Computed values

## F at the Σ5 (210)[001] symmetric tilt grain boundary in fcc Au, one solute atom per 0.76 nm²
r²SCAN results
remark: not checked against measurements
E(solute at its as-cleaved free-surface site) − E(solute on a substitutional site in bulk Au): -0.78 eV